formula, space group, system, theory, remark, result
1T-PtS₂, P3̄m1, "substitutional Li impurity at the Pt site, 1/9 substitution", r²SCAN+D3(BJ), "doubtful: the k-mesh, or the interpolation on it, may be too coarse", c lattice constant 4.851 Å
trigonal Te, P3₁21, "substitutional Cu, 1/27 substitution", r2SCAN meta-GGA, -, "c lattice constant 5.778 Å; ⟨d_NN⟩ (dopant site, 2-fold coordination) 2.655 Å; change in average atomic volume -3.996 %"
monoclinic HgIn₄Sb₄Se, Cm, -, DFT (PBEsol), -, c lattice constant 18.64 Å; theoretical density 6.049 g/cm³; mean distance to the closest neighbouring atom 2.756 Å; avg. distance from Hg to its 4 NNs 2.779 Å
rhombohedral LiSbF₆, R3̄, "substitutional Hg impurity at the Li site, 1/4 substitution", r2SCAN meta-GGA, -, "c lattice constant 14.44 Å; ⟨d_NN⟩ (dopant site, 6-fold coordination) 2.503 Å; change in average atomic volume 11.50 %"